First-principles data

- O-terminated TiN(111) (1 ML of O on the sites of the next N layer, with H on one third of the O atoms), N atom (in C11H24HfN3, which has no bond to the surface; bonded to 2 C and Hf; one of 2 alike) of reacted HfCp(NMe2)3 (turned into C11H24HfN3 (with H from the slab, with no bond to the surface)), coverage 0.62 per nm²: r2SCAN ΔSCF on r2SCAN+rVV10 geometries (remark: not checked against measurements; an idealized termination; other products may be lower; the hole is probably overscreened in this small cell; a charge-transfer final state, so the main line may lie higher) core-level N 1s binding-energy shift (relative to N bonded to 2 C and Hf in gaseous HfCp(NMe2)3, a mean over 3 such atoms, after adding the adsorbate-free surface's work function) 0.33 eV, final-state (screening) part of the N 1s shift (relative to N bonded to 2 C and Hf in gaseous HfCp(NMe2)3, a mean over 3 such atoms, after adding the adsorbate-free surface's work function) -1.48 eV
- defect-free single crystal of face-centered cubic Ag, pulled normal to (111) at 0 K with the lateral lattice held and no shear, in its smallest cell, which allows no slip: RPBE (remark: not checked against measurements) theoretical tensile strength (peak normal stress) 9.3 GPa